Calculated properties

With DFT (PBE), we obtain for LaGdCuO4 (I4mm) (+0.75% biaxial strain in the (001) plane) (remark: doubtful) a mean density of states in a window of roughly ±0.2 eV centred on EF of 0.126 states/eV per atom and a spin polarisation near the Fermi level of 12.82 %.

Calculations on Ru3Co3Ni (R3m) (+1.5% [0001] uniaxial strain) with DFT (PBEsol) yield a mean density of states in a window of roughly ±0.2 eV centred on EF of 1.434 states/eV per atom, a spin polarisation near the Fermi level of -23.21 %, a largest local spin magnetic moment μ_spin of 1.469 μB, an E(ε) − E(0) of 3.373 meV/atom and a uniaxial stress (+ tensile, − compressive) of 6.220 GPa.